Calculated properties

Mg₂SeTe (space group I-42d)
functional: r2SCAN
elastic constant C33: 55.73 GPa
elastic constant C44: 22.90 GPa
Poisson's ratio (Hill average): 0.339
longitudinal speed of sound in a polycrystal: 4.260 km/s
transverse speed of sound in a polycrystal: 2.103 km/s
elastic Debye temperature: 226.9 K

CdHgS₂ (space group P3m1)
functional: HSE06
computed smallest direct gap: 1.131 eV